compound; symmetry; theory; result
Bi2C3O9; #199; DFT-r2SCAN; "electron density of states mass 3.9 m_e; effective density of conduction states at 300 K 1.9e+20 per cm³; distance to the next conduction band 0.00 eV; hole mass 2.1 m_e; hole density of states mass 2.2 m_e; effective density of valence states at 300 K 8.1e+19 per cm³"
Ba2CuO6Te; #2; DFT-r2SCAN; "log moment slope with log volume 0.17; hydrostatic bulk modulus 92.1 GPa"
Ti4AlAsN2; P-6m2; DFT-r2SCAN; "electrons per atom (filled shells, As 4p) 3.6; band centre from the Fermi level (filled shells, As 4p) -3.92 eV; electrons per atom (filled shells, N 2p) 4.1; band centre from the Fermi level (filled shells, N 2p) -5.56 eV"
YAgSn; P63mc; DFT-r2SCAN; calculated band gap 0.0 eV